First-principles data

gas-phase reaction SiF3(Me-amd) → SiF3 + Me-amd, Me-amd: N,N'-dimethylacetamidinato
functional: a collision-limit estimate on CCSD(T)//PBE0-D3(BJ)
remark: not checked against measurements; the program warned about an electronic state
log10 of an upper bound on the high-pressure rate constant in s⁻¹ (200 °C): -32.6
log10 of an upper bound on the high-pressure rate constant in s⁻¹ (300 °C): -23.4
log10 of an upper bound on the high-pressure rate constant in s⁻¹ (400 °C): -17.0

splitting of the Ti–N bond of Ti(OH)3-NH2 (a molecular model of the oxidised surface of titanium nitride) on reaction with H3PO4 in water, 1 M etchant, 3 more waters treated explicitly, bond from the metal to the incoming group forms first
functional: PBE0-D3(BJ)/SMD//B3LYP-D4
remark: this method missed its lab check; the metal has fewer neighbors than in many solids, so may react far more easily than its film; the metal may hold too few waters; ωB97M-V's barriers on metals are below measured ones
Gibbs energy barrier at 25 °C (largest rise from the reactants or any minimum reached first): 42.9 kJ/mol
log10 of the Eyring rate per bond in s⁻¹ (25 °C, 1 mol/L of etchant): 5.3

Ge(110), with one H on each top Ge atom, recoil ejection of GeH from the surface, kick along the outward normal to the group GeH as a whole, which has 3 Ge-Ge bonds to the surface and whose Ge lies 1.26 Å below the highest atom, 1.36 nm² cell at 0 K, one trajectory after a recoil of 8.827 eV
functional: r2SCAN molecular dynamics
magnetic moment within the GeH's atomic spheres (at 123.99 fs): 0.41 μB
magnetic moment within the GeH's atomic spheres (at 164.19 fs): 0.33 μB

clean Si(001)-(2×1) under +1.5% biaxial strain, reaction Sb (adatom) + Si (top layer) → Sb (top layer) + Si (adatom) (incorporation of an adatom), 2.44 nm² surface cell
functional: r2SCAN+rVV10
remark: not checked against measurements
incorporation energy (negative if favourable): -0.29 eV

bare Pt(111), ordered monolayer of the thiol C11H24S (R-SH → RS* + ½ H2, R = undecyl), 4.28 molecules per nm², 2 per cell
functional: optB88-vdW on rev-vdW-DF2 geometries
remark: this kind of calculation missed its lab check; such changes were mostly too negative; noisy by about 0.05 eV
change in work function on coating: -2.25 eV

gas-phase abstraction from MoI4 by atomic hydrogen to form MoI3 and HI
functional: ωB97M-V//ωB97X-D3(BJ)
Eckart tunneling factor at the highest transition state (100 °C): 1
Eckart tunneling factor at the highest transition state (200 °C): 1
Eckart tunneling factor at the highest transition state (300 °C): 1
Eckart tunneling factor at the highest transition state (400 °C): 1

clean Ru(0001), reaction Hf(OtBu)4 → Hf(OtBu)3* + OtBu* (Hf(OtBu)4 = tetrakis(tert-butoxo)hafnium) at a full inhibitor layer of trimethoxy(propyl)silane (bound by Si(nPr)(OMe)3 → SiC6H15O3* + ½ H2; 1.9 per nm²), 1.57 nm² supercell
functional: optB88-vdW//r2SCAN+rVV10
remark: not checked against measurements; from a constrained structure, not a true saddle; the inhibitors move aside, over an unknown barrier
transition-state energy (relative to the separated reactants): 2.89 eV
activation barrier (from the adsorbed state): 4.22 eV
shift of the transition-state energy by the inhibitor (inhibited less uninhibited surface, each at its best site): 4.81 eV

hydroxyl-terminated MgO(111) with 13.1 bridging OH groups per square nanometer, surface O atom (bonded to 3 Mg, and to Mo of the adsorbate; level with the adsorbate-free surface's top heavy atom) beside the adsorbed product of the step O-H* + MoO2Cl2 → O-MoO2Cl* + HCl, adsorbate coverage of 1.09 per nm²
functional: HSE06 ΔSCF on r2SCAN+rVV10 geometries
remark: its lab check passed, but had no case like this; the product may have lower forms
core-level O 1s binding energy (from the vacuum level of the adsorbate-free surface, calibrated to one measured line): 533.10 eV
core-level O 1s binding-energy shift (relative to the substrate's own line): 1.01 eV

MoSi2 (molybdenum silicide) (I4/mmm), C11b phase, tensile loading in the [001] direction with the other stresses relaxed, hydrostatic pressure fixed at 8 GPa, stress and strain measured from the hydrostatically loaded state
functional: DFT-r2SCAN
remark: past the first instability in r2SCAN
stiffness of the softest long-wavelength acoustic wave (at 12.5% tensile strain): 85.8 GPa
stiffness of the softest long-wavelength acoustic wave (at 15% tensile strain): 60.3 GPa
stiffness of the softest long-wavelength acoustic wave (at 17.5% tensile strain): 31.9 GPa

(111) surface of silicon with one H atop every top-layer Si atom, etch step (*Si)GeCl3 + H(g) → *Si• + GeHCl3(g) (H• breaking the last Ge-Si back bond, from the Ge side), 1.15 nm² surface cell
functional: HSE06-D3(BJ)//r2SCAN+rVV10 with a ωB97M-V cluster correction
remark: r2SCAN+rVV10 missed its lab check on barriers; its electronic state is in doubt; semilocal DFT tends to lower or remove radicals' barriers; the saddle covers only a later part of the step
overall barrier (largest rise from any state to a later one, desorption included): 0.43 eV

gaseous Si(SiH3)3, name: tris(silyl)silicon
functional: ωB97M-V//ωB97X-D3(BJ)
Si 3p share of the orbital emptied by vertical ionization: 80 %
H 1s share of the orbital emptied by vertical ionization: 13 %
root-mean-square radius of the orbital emptied by vertical ionization: 1.9 Å

monoclinic HfO2 (P21/c), interstitial Ru, net spin 1 μB at charge -1 and 0 μB at charge -2
functional: HISS + one-dimensional multiphonon theory with HSE06 coupling
remark: one charge is never the lowest (negative U); such values missed their lab check badly, and real capture can be far faster
direct multiphonon capture cross-section at 300 K (electron capture at charge -1): 4.4e-18 cm²